Computed values

subsurface interstitial B under the Si-terminated NiSi2(111) surface (2.0 B atoms/nm², most stable site up to 2.58 Å deep) was studied in rev-vdW-DF2 (remark: a host atom moved far off its site; metastable, as a structure with a displaced host atom lies lower), where its vertical offset of B above the highest atoms of the clean substrate equals -1.23 Å, its minimum B–Ni interatomic distance equals 1.91 Å, its minimum B–Si interatomic distance equals 1.99 Å and its Bader net atomic charge Q(B) equals -1.32 e.